Computed values

r2SCAN+rVV10 predicts that SrHfO3 (Pnma) (partner: Al(001)) has a Wad on Al(001) (r²SCAN+rVV10) of 1.28 J m⁻² and a Wad/W_coh with Al(001) (r²SCAN+rVV10) of 0.52.